monoclinic La₄AuGa intermetallic in P2₁/m by r²SCAN => average volume per atom 30.4 A^3/atom
tetragonal Ce₂USe₄ (cerium uranium selenide) in I4̄2d by r²SCAN+rVV10 => average volume per atom 25.4 A^3/atom
monoclinic Hf₄Pd₃Pt intermetallic in Pm by r²SCAN => average volume per atom 18.5 A^3/atom
MgHfAu2 in P4/mmm by r²SCAN => average volume per atom 18.4 A^3/atom
hexagonal Ta₃B₂S in P6₃/mmc by r²SCAN => average volume per atom 13.3 A^3/atom
SrScGe in P4/nmm by r²SCAN => average volume per atom 27.5 A^3/atom
orthorhombic YTaNi₂Sn₂ intermetallic in Pmn2₁ by r²SCAN => average volume per atom 19.4 A^3/atom
tetragonal MgPa₄O₁₀ (magnesium protactinium oxide) in I4/m by r²SCAN => average volume per atom 12.9 A^3/atom
rhombohedral Na₄PaU₃S₈ (sodium protactinium uranium sulfide) in R3̄m by r²SCAN => average volume per atom 23.4 A^3/atom
tetragonal La₂AuGa₁₀ intermetallic in I4/mmm by r²SCAN => average volume per atom 20.0 A^3/atom
orthorhombic La₄Ni₃Sn intermetallic in Pmm2 by r²SCAN => average volume per atom 25.1 A^3/atom
La2MgAg2 in P4/mbm by r²SCAN => average volume per atom 27.8 A^3/atom